DFT results

1. Cu$_{3}$SeTe$_{3}$V (R3m): DFT (r2SCAN) hole mass in the heaviest direction 0.743 mₑ, holes' distance to the next band at their edge 0.19 eV, complexity factor of the electrons 3.0
2. ClO$_{3}$ScSr$_{2}$ (P4/nmm): r2SCAN+rVV10 volume 16.6 Å³/atom
3. ILa$_{2}$Zn$_{2}$ (R$\bar{3}$m): r2SCAN, from the Fermi surface mean plasma frequency 0.91 eV
4. C49 zirconium disilicide: DFT (r2SCAN) formation energy -0.66 eV/atom; vs observed: formation enthalpy -159.4 kJ/mol (orthorhombic, 298 K)